{"compound": "tetragonal Y₂BeB₂O₇", "space_group": "P4̄2₁m, no. 113", "method": "HSE06 hybrid DFT", "calculated band gap [eV]": 7.1}
{"compound": "Cs2SnO3", "space_group": "Cmcm", "system": "(311) surface", "method": "r2SCAN meta-GGA", "surface energy γ [J/m2]": 0.4}
{"compound": "tetragonal HgZn₂BeTe₄", "space_group": "I4̄2m, no. 121", "method": "r2SCAN meta-GGA", "formation energy [eV/atom]": -0.4}
{"compound": "monoclinic ZnH(OH)", "space_group": "P2₁, no. 4", "method": "r2SCAN+rVV10", "mean atomic volume [A^3/atom]": 11}
{"compound": "Na2Li2ZnTeO6", "space_group": "C2/m", "method": "r2SCAN meta-GGA", "ρ_calc [g/cm3]": 4.67, "formation energy with respect to competing phases [meV atom⁻¹]": 30, "cohesive energy E_c [eV/atom]": 3.93}
{"compound": "cubic LiCa₃Cu₁₂O₁₆", "space_group": "Fm3̄, no. 202", "method": "HSE06 hybrid DFT", "mean atomic volume [A^3/atom]": 10}
{"compound": "rhombohedral ThHfCN", "space_group": "R3m, no. 160", "method": "r2SCAN meta-GGA", "ρ_calc [g/cm3]": 12.17, "cohesive energy E_c [eV/atom]": 7.40, "D(E_F) [per eV per atom]": 0.271}
{"compound": "cubic Cs₂ZrTe₃O₁₂", "space_group": "P4₃32, no. 212", "method": "r2SCAN meta-GGA", "compression modulus [GPa]": 119}
{"compound": "tetragonal Ti₂Bi", "space_group": "I4/mmm, no. 139", "method": "r2SCAN+rVV10", "mean atomic volume [A^3/atom]": 21}
{"compound": "tetragonal ZnInGaSnAs₂P₂", "space_group": "P4̄2₁m, no. 113", "method": "r2SCAN+rVV10", "calculated band gap [eV]": 0.8}
{"compound": "Al3AsP2", "space_group": "Cmc21", "method": "HSE06's gap, shifted by Allen-Heine-Cardona theory (r2SCAN) and a learned potential's expansion (of a structure that only it relaxed)", "renormalised energy gap at 300 K based on r2SCAN phonons [eV]": 2.41}
{"compound": "tetragonal MgZrBi", "space_group": "P4/nmm, no. 129", "method": "r2SCAN+rVV10", "ρ_calc [g/cm3]": 7.44, "cohesive energy E_c [eV/atom]": 3.90, "D(E_F) [per eV per atom]": 0.235}
{"compound": "monoclinic Fe₅As₂Te₂", "space_group": "C2/m, no. 12", "method": "r2SCAN meta-GGA", "ρ_calc [g/cm3]": 7.11, "formation energy with respect to competing phases [meV atom⁻¹]": 62, "cohesive energy E_c [eV/atom]": 3.78, "D(E_F) [per eV per atom]": 0.50}
{"compound": "orthorhombic Ta₂O₅", "space_group": "C222₁, no. 20", "method": "r2SCAN meta-GGA", "ρ_calc [g/cm3]": 8.57, "formation energy with respect to competing phases [meV atom⁻¹]": -109, "cohesive energy E_c [eV/atom]": 7.39, "observed": "Ta2O5 (phase not stated): density = 8.2 g/cm³ (given as specific gravity), cohesive energy = 7.16 eV per atom (atomization enthalpy at 298 K, from measured heats, thermochemical cycle)"}
{"compound": "orthorhombic Fe₃Rh₂Al", "space_group": "Cmmm, no. 65", "method": "r2SCAN meta-GGA", "mean atomic volume [A^3/atom]": 13}
{"compound": "rhombohedral (CO₂)(TeF₆)", "space_group": "R3̄, no. 148", "method": "r2SCAN+rVV10", "mean atomic volume [A^3/atom]": 15}
{"compound": "monoclinic LiNb₆O₁₂", "space_group": "P2₁/c, no. 14", "method": "r2SCANh", "ρ_calc [g/cm3]": 5.86, "formation energy with respect to competing phases [meV atom⁻¹]": 69}
{"compound": "hexagonal W₃IrC₂", "space_group": "P6̄m2, no. 187", "system": "rich: C", "method": "r2SCAN meta-GGA", "surface energy γ of the lowest-energy face in its most stable termination at the carbon-rich limit [J/m2]": 2.45, "work function of the most stable termination of the lowest-energy surface in the C-rich limit [eV]": 4.40}
{"compound": "tetragonal Cs₂ZnSe₂", "space_group": "I4/mmm, no. 139", "method": "r2SCAN+rVV10", "formation energy [eV/atom]": -1.1}
{"compound": "orthorhombic Ni₂SiO₄", "space_group": "Imma, no. 74", "system": "neutral vacant oxygen site, O-rich conditions", "method": "r2SCAN+U", "formation energy E_f [eV]": 4.7}
{"compound": "tetragonal Ba₂ScZrO₅F", "space_group": "P4mm, no. 99", "method": "HSE06 hybrid DFT", "magnetization M [μB/atom]": 0.0}
{"compound": "monoclinic Li₄C₃", "space_group": "C2/m, no. 12", "method": "r2SCAN+rVV10", "ρ_calc [g/cm3]": 1.57, "formation energy with respect to competing phases [meV atom⁻¹]": 6, "cohesive energy E_c [eV/atom]": 4.32}
{"compound": "monoclinic Bi₂CdO₄", "space_group": "P2₁/c, no. 14", "method": "r2SCAN+rVV10", "modulus of rigidity [GPa]": 18, "tensile modulus [GPa]": 46}
{"compound": "trigonal Ti(PO₃NH₃)(PO₄)", "space_group": "P3, no. 143", "method": "HSE06 hybrid DFT", "calculated band gap [eV]": 4.9}